Computed values

formula; symmetry; method; average volume per atom [Å3/atom]
BaAg2Ge3 (barium silver germanide); P6/mmm; r2SCAN+SOC; 22.3